Simulation summary

Crystal	System	Method	Remark	Result
Ru(CO)/Ru(10-15)	-	r2SCAN+rVV10//rev-vdW-DF2	the same calculation in rev-vdW-DF2 missed its lab check	energy of formation from Ru(s), CH4(g), H2O(g) and H2(g) 1.19 eV
MoCl on I-precovered Mo(110) (6.2 I/nm²)	1.12 nm² cell	RPBE//rev-vdW-DF2	the same calculation in rev-vdW-DF2 missed its lab check on clean surfaces	E_form (ref. Mo(s), HCl(g), H2(g)) 0.33 eV; adsorption energy difference from the bare surface (positive if weaker) 0.78 eV
BCl2/Rh(111)	-	rev-vdW-DF2	this method missed its lab check	formation energy taking HCl(g), BH3(g) and H2(g) as reference states -3.27 eV
fluorine substituting for oxygen in amorphous InGaZnO4 generated with a cooling rate of 3 K/ps	at an O site originally bonded to Zn at 2.02 Å, In at 2.07 Å, Zn at 2.10 Å, In at 2.12 Å, Fermi level at the conduction band minimum, against ½F2 and ½O2	DD-PBE0	a learned potential made the glass; not checked against measurements; one site in one model; the ion has left its site, so it's more like an interstitial near a neutral vacancy	ΔEf (charge -1) 0.10 eV